According to r2SCAN+rVV10, O8PbSe2Tl2 (space group R-3m, rhombohedral) has a Pugh's ratio B/G of 3.34, a longitudinal speed of sound of 3.02 km s⁻¹, a sound velocity v_T (shear mode) of 1.40 km s⁻¹, a mean sound velocity v_m of 1.58 km s⁻¹, a θ_D of 186 K and a minimum lattice thermal conductivity κ_min of 0.51 W m⁻¹ K⁻¹.